DFT results

Al₃Ir (No. 194) (crystal structure from r2SCAN) was studied in PBEsol, where its ballistic conductance per unit area across the (0001) plane equals 0.396 ×10¹⁵ S/m², its ballistic conductance per unit area across the (101̄0) plane equals 0.264 ×10¹⁵ S/m², its ballistic conductance per unit area across the (112̄0) plane equals 0.271 ×10¹⁵ S/m² and its ballistic conductance per unit area across the (101̄1) plane equals 0.300 ×10¹⁵ S/m².

LiPtGa₂ (No. 225) (crystal structure from r2SCAN) was studied in HSE06, where its ballistic conductance per unit area across the (001) plane equals 0.686 ×10¹⁵ S/m², its ballistic conductance per unit area across the (110) plane equals 0.678 ×10¹⁵ S/m² and its ballistic conductance per unit area across the (111) plane equals 0.708 ×10¹⁵ S/m².

C15 YNi₂ (crystal structure from r2SCAN) was studied in PBEsol, where its ballistic conductance per unit area across the (001) plane equals 0.320 ×10¹⁵ S/m², its ballistic conductance per unit area across the (110) plane equals 0.340 ×10¹⁵ S/m² and its ballistic conductance per unit area across the (111) plane equals 0.351 ×10¹⁵ S/m².

LiAg₂Al (No. 225) was studied in r²SCAN+SOC (remark: not checked against measurements), where its ballistic conductance per unit area across the (001) plane equals 0.847 ×10¹⁵ S/m², its ballistic conductance per unit area across the (110) plane equals 0.838 ×10¹⁵ S/m², its ballistic conductance per unit area across the (111) plane equals 0.866 ×10¹⁵ S/m² and its orientation-averaged ballistic conductance per unit area equals 0.850 ×10¹⁵ S/m².

YNiAl4 (Cmcm) (r2SCAN structure, axes a < c < b) was studied in HSE06, where its ballistic conductance per unit area across the (001) plane equals 0.496 ×10¹⁵ S/m², its ballistic conductance per unit area across the (100) plane equals 0.544 ×10¹⁵ S/m², its ballistic conductance per unit area across the (010) plane equals 0.313 ×10¹⁵ S/m², its ballistic conductance per unit area across the (110) plane equals 0.531 ×10¹⁵ S/m², its ballistic conductance per unit area across the (101) plane equals 0.535 ×10¹⁵ S/m² and its ballistic conductance per unit area across the (011) plane equals 0.466 ×10¹⁵ S/m².

Within HSE06, C54 titanium disilicide (No. 70) (a < b < c) (remark: not checked against measurements) is found to have a ballistic conductance per unit area across the (111) plane of 0.619 ×10¹⁵ S/m² and an orientation-averaged ballistic conductance per unit area of 0.602 ×10¹⁵ S/m².

PtPb₃Bi (No. 136) (crystal structure from r2SCAN) was studied in r²SCAN+SOC (remark: without dispersion, so weakly bound layers or chains may lie too far apart), where its ballistic conductance per unit area across the (001) plane equals 0.405 ×10¹⁵ S/m², its ballistic conductance per unit area across the (100) plane equals 0.188 ×10¹⁵ S/m², its ballistic conductance per unit area across the (110) plane equals 0.184 ×10¹⁵ S/m², its ballistic conductance per unit area across the (101) plane equals 0.390 ×10¹⁵ S/m² and its ballistic conductance per unit area across the (111) plane equals 0.374 ×10¹⁵ S/m².

TiOsSi (No. 46) (r²SCAN geometry, c < a < b setting) was studied in HSE06, where its ballistic conductance per unit area across the (001) plane equals 0.114 ×10¹⁵ S/m², its ballistic conductance per unit area across the (100) plane equals 0.209 ×10¹⁵ S/m², its ballistic conductance per unit area across the (010) plane equals 0.104 ×10¹⁵ S/m², its ballistic conductance per unit area across the (110) plane equals 0.199 ×10¹⁵ S/m², its ballistic conductance per unit area across the (101) plane equals 0.173 ×10¹⁵ S/m² and its ballistic conductance per unit area across the (011) plane equals 0.119 ×10¹⁵ S/m².

MoPt₂ (No. 71) (r2SCAN-relaxed structure, a < b < c) was studied in r²SCAN (remark: the lattice has imaginary phonons at 295 K in one or more functionals), where its ballistic conductance per unit area across the (001) plane equals 0.611 ×10¹⁵ S/m², its ballistic conductance per unit area across the (100) plane equals 1.23 ×10¹⁵ S/m², its ballistic conductance per unit area across the (010) plane equals 0.762 ×10¹⁵ S/m², its ballistic conductance per unit area across the (110) plane equals 1.09 ×10¹⁵ S/m², its ballistic conductance per unit area across the (101) plane equals 1.19 ×10¹⁵ S/m² and its ballistic conductance per unit area across the (011) plane equals 0.733 ×10¹⁵ S/m².

Within LAK, SrCu (P63/mmc) (r2SCAN structure) (remark: without dispersion, so weakly bound layers or chains may lie too far apart) is found to have a ballistic conductance per unit area across the (0001) plane of 0.331 ×10¹⁵ S/m², a ballistic conductance per unit area across the (101̄0) plane of 0.366 ×10¹⁵ S/m², a ballistic conductance per unit area across the (112̄0) plane of 0.364 ×10¹⁵ S/m² and a ballistic conductance per unit area across the (101̄1) plane of 0.373 ×10¹⁵ S/m².

Within LAK, LaIrGe₃ (No. 107) (crystal structure from r2SCAN) is found to have a ballistic conductance per unit area across the (001) plane of 0.380 ×10¹⁵ S/m², a ballistic conductance per unit area across the (100) plane of 0.310 ×10¹⁵ S/m², a ballistic conductance per unit area across the (110) plane of 0.305 ×10¹⁵ S/m², a ballistic conductance per unit area across the (101) plane of 0.337 ×10¹⁵ S/m² and a ballistic conductance per unit area across the (111) plane of 0.318 ×10¹⁵ S/m².

Within PBEsol, LiNi₂Si (No. 225) (crystal structure from r2SCAN) is found to have a ballistic conductance per unit area across the (001) plane of 1.16 ×10¹⁵ S/m², a ballistic conductance per unit area across the (110) plane of 1.19 ×10¹⁵ S/m² and a ballistic conductance per unit area across the (111) plane of 1.23 ×10¹⁵ S/m².

CoIn₃ (No. 136) (crystal structure from r2SCAN) was studied in r²SCAN+SOC, where its ballistic conductance per unit area across the (001) plane equals 0.197 ×10¹⁵ S/m², its ballistic conductance per unit area across the (100) plane equals 0.173 ×10¹⁵ S/m², its ballistic conductance per unit area across the (110) plane equals 0.165 ×10¹⁵ S/m², its ballistic conductance per unit area across the (101) plane equals 0.178 ×10¹⁵ S/m² and its ballistic conductance per unit area across the (111) plane equals 0.177 ×10¹⁵ S/m².

NaAg₂ (No. 227) (crystal structure from r2SCAN) was studied in r²SCAN+SOC, where its ballistic conductance per unit area across the (001) plane equals 0.554 ×10¹⁵ S/m², its ballistic conductance per unit area across the (110) plane equals 0.545 ×10¹⁵ S/m² and its ballistic conductance per unit area across the (111) plane equals 0.529 ×10¹⁵ S/m².

Within r²SCAN, zirconium diarsenide (No. 62) (structure optimized with r2SCAN, axes chosen so that c > a > b) is found to have a ballistic conductance per unit area across the (001) plane of 0.0584 ×10¹⁵ S/m², a ballistic conductance per unit area across the (100) plane of 0.131 ×10¹⁵ S/m², a ballistic conductance per unit area across the (010) plane of 0.0992 ×10¹⁵ S/m², a ballistic conductance per unit area across the (110) plane of 0.112 ×10¹⁵ S/m², a ballistic conductance per unit area across the (101) plane of 0.113 ×10¹⁵ S/m² and a ballistic conductance per unit area across the (011) plane of 0.0963 ×10¹⁵ S/m².

Within PBEsol, Hf₂Ga₃ (No. 43) (r²SCAN geometry, c < a < b setting) is found to have a ballistic conductance per unit area across the (001) plane of 0.505 ×10¹⁵ S/m², a ballistic conductance per unit area across the (100) plane of 0.354 ×10¹⁵ S/m², a ballistic conductance per unit area across the (010) plane of 0.330 ×10¹⁵ S/m², a ballistic conductance per unit area across the (110) plane of 0.347 ×10¹⁵ S/m², a ballistic conductance per unit area across the (101) plane of 0.468 ×10¹⁵ S/m² and a ballistic conductance per unit area across the (011) plane of 0.483 ×10¹⁵ S/m².

Within PBEsol, rubidium hexabromoantimonate(IV) (No. 225) (crystal structure from r2SCAN) (remark: without dispersion, so weakly bound layers or chains may lie too far apart) is found to have a ballistic conductance per unit area across the (001) plane of 0.102 ×10¹⁵ S/m², a ballistic conductance per unit area across the (110) plane of 0.117 ×10¹⁵ S/m² and a ballistic conductance per unit area across the (111) plane of 0.122 ×10¹⁵ S/m².

Within LAK, NbPd₂ (No. 71) (r2SCAN-relaxed structure, a < b < c) is found to have a ballistic conductance per unit area across the (111) plane of 0.993 ×10¹⁵ S/m².

Ba₂Bi₃ (No. 71) (r2SCAN-relaxed structure, a < b < c) was studied in LAK (remark: without dispersion, so weakly bound layers or chains may lie too far apart), where its ballistic conductance per unit area across the (111) plane equals 0.290 ×10¹⁵ S/m².

Within HSE06, Ba₃Al₂Sn₂ (No. 71) (r2SCAN-relaxed structure, a < b < c) is found to have a ballistic conductance per unit area across the (111) plane of 0.178 ×10¹⁵ S/m².

B19 MoIr (Pmma) was studied in r²SCAN (remark: not checked against measurements), where its ballistic conductance per unit area across the (001) plane equals 0.894 ×10¹⁵ S/m², its ballistic conductance per unit area across the (100) plane equals 1.11 ×10¹⁵ S/m², its ballistic conductance per unit area across the (010) plane equals 1.14 ×10¹⁵ S/m², its ballistic conductance per unit area across the (110) plane equals 1.18 ×10¹⁵ S/m², its ballistic conductance per unit area across the (101) plane equals 1.05 ×10¹⁵ S/m² and its ballistic conductance per unit area across the (011) plane equals 1.11 ×10¹⁵ S/m².

ZrIr (No. 63) was studied in RPBE (remark: not checked against measurements), where its ballistic conductance per unit area across the (001) plane equals 0.357 ×10¹⁵ S/m², its ballistic conductance per unit area across the (100) plane equals 0.602 ×10¹⁵ S/m², its ballistic conductance per unit area across the (010) plane equals 0.221 ×10¹⁵ S/m², its ballistic conductance per unit area across the (110) plane equals 0.595 ×10¹⁵ S/m², its ballistic conductance per unit area across the (101) plane equals 0.546 ×10¹⁵ S/m² and its ballistic conductance per unit area across the (011) plane equals 0.352 ×10¹⁵ S/m².

Pd3As (I-4) (r2SCAN structure) was studied in HSE06, where its ballistic conductance per unit area across the (001) plane equals 0.394 ×10¹⁵ S/m², its ballistic conductance per unit area across the (100) plane equals 0.257 ×10¹⁵ S/m², its ballistic conductance per unit area across the (110) plane equals 0.262 ×10¹⁵ S/m², its ballistic conductance per unit area across the (101) plane equals 0.376 ×10¹⁵ S/m² and its ballistic conductance per unit area across the (111) plane equals 0.363 ×10¹⁵ S/m².

PbTaSe₂ (No. 187) (crystal structure from r2SCAN) was studied in HSE06 (remark: the lattice has imaginary phonons at 295 K in one or more functionals), where its ballistic conductance per unit area across the (0001) plane equals 0.149 ×10¹⁵ S/m², its ballistic conductance per unit area across the (101̄0) plane equals 0.452 ×10¹⁵ S/m², its ballistic conductance per unit area across the (112̄0) plane equals 0.434 ×10¹⁵ S/m² and its ballistic conductance per unit area across the (101̄1) plane equals 0.446 ×10¹⁵ S/m².